Computed values

The (11-20) surface of Ag-Al compound AgAl in #187 (4.4 Å film) was studied in DFT (PBEsol), where its E_surf equals 1.18 J/m².